crystal  symmetry  system  method  remark  result
ordered Ga0.75Al0.25Se0.5S0.5  P3m1  Ga_Al⁰ center, 32-atom cell, from the pure elements  HSE06+D3(BJ)  doubtful: it includes the strain energy of another functional's geometry  defect formation energy 0.40 eV
TiV4Mo3  P4/mmm  -  rMS-RPBEl  -  average DOS within approximately ±0.4 eV of the Fermi level 1.241 states/eV per atom
As1 Au1 C2 Mn4  P-6m2  (11-20)-oriented surface, 5.9 Å film  HSE12s  -  calculated energy gap 0.00 eV
half-Heusler MnRhSb  -  -  DFT-HSE06  -  calculated energy gap 0.00 eV